Formula & Space group & Case & Functional & Remark & Solution energy (Ta-rich, Li from bulk Li) [eV] & Solution energy (Si-rich, Li from bulk Li) [eV] \\
\hline
tantalum disilicide (TaSi2) & P6_222, no. 180 & Li_Si center, Δμi ≤ 0 and vacancy E_f ≥ 0 as the only bounds on the rich limits, no limits from other compounds & optB86b-vdW on r2SCAN geometries & not checked against measurements & 0.09 & 0.77 \\